Simulation summary

SrCaCu₂As₂ (strontium calcium copper arsenide) (space group P3̄m1) was studied in TM, where its DOS within ~0.2 eV of EF equals 0.116 states/eV per atom.

Hf₂Nb₂CN₃ (space group P3̄m1) was studied in r2SCAN+rVV10, where its DOS within ~0.2 eV of EF equals 0.298 states/eV per atom.